First-principles data

With PBE+D3(BJ), we obtain for ordered Hf<sub>0.5</sub>Zr<sub>0.5</sub>SSe (#6) a cell length a of 5.900 Å, a unit-cell parameter b of 3.670 Å and a lattice parameter c of 6.359 Å.
Calculations on Si substituting for In (SiIn) (site 4 of 8) in ordered InTe<sub>0.375</sub>Se<sub>0.375</sub>S<sub>0.25</sub> (#156) (4.17% Si doping) with PBE+D3(BJ) yield a computed E<sub>LUMO</sub> − E<sub>HOMO</sub> of 0.000 eV.
With PBEsol, we obtain for a LiSn<sub>2</sub>As<sub>2</sub>(11-20) slab (#166) (film thickness 4.0 Å) an electronic density of states near the Fermi level (within about 0.2 eV) of 0.276 states/eV per atom.
With r2SCAN, we obtain for potassium hexafluorogermanate (#147) a cell length a of 5.609 Å and a lattice parameter c of 4.592 Å.